c-[CCCH$_{2}$CH$_{2}$CCHCH$_{2}$CH$_{2}$]* + O* → c-[CCCH$_{2}$CH$_{2}$CHCCH$_{2}$CH]* + OH* on Ir(211) was studied in optB88-vdW//rev-vdW-DF2 (remark: not checked against measurements), where its reaction energy (each species adsorbed separately) equals 0.08 eV. ring opening of adsorbed cyclo[CCCHCHCH] to adsorbed CCHCHCHC on Al-terminated Al$_{3}$Ta(110) was studied in optB88-vdW//rev-vdW-DF2 (remark: not checked against measurements), where its reaction energy (each species adsorbed separately) equals 0.20 eV.